Computed values

rev-vdW-DF2 run on AlH(CH3) adsorbed on Al-terminated θ-CuAl2(001) precovered with 2.2 Me-amd per nm², 1.83 nm² cell, Me-amd: N,N'-dimethylacetamidinate (remark: this method missed its lab check on clean surfaces; the layer has a lower arrangement that the search missed; the clean surface's cell may differ in width) finished: change in adsorption energy relative to the clean surface (positive = weaker binding) = -0.17 eV
RPBE//rev-vdW-DF2 run on SiH3SiHSiH3–H bond-breaking step Si3H8* → SiH3SiHSiH3* + H* on Si-terminated t-MoSi2(112) with 4.0 N(CH3)2 nm⁻² preadsorbed, cell cross-section 1.24 nm^2 (remark: not checked against measurements) finished: ΔE_rxn (species adsorbed separately) = 1.03 eV
PBEsol with a finer k-mesh on r²SCAN+rVV10 geometries run on a shorted capacitor of wurtzite Al0.67Sc0.33N (0001) between Ti-ended TiN(111) electrodes, 8 cation planes thick, ordered alloy with zigzag chains of the rarer cation, rock-salt TiN strained to fit the film, abrupt single-domain model, polarized from bottom to top, with one N moved from the film's outermost layer into the electrode at the bottom interface, one per 55 Å², neutral cell (remark: not checked against measurements; the electrode is strained by up to 5.6%) finished: energy cost of moving the N atom from the film into the electrode = 8.21 eV
r²SCAN+rVV10 run on unsupported (0001) nanosheet of 7 cation layers taken from the wurtzite polymorph of AlN (P6_3mc), 2×2 lateral cell, 3 adsorbed OH⁻ on the positive polar face and 3 H⁺ on the negative one, 1 In on Al sites per 33 Å² in the central layers of the film (remark: not checked against measurements) finished: mean effective coordination number (ECoN) of In = 4.0, average bond length around indium = 2.076 Å, mean In Bader charge = 1.52 e, mean Δ(bond vector) far from dopants = 0.01 Å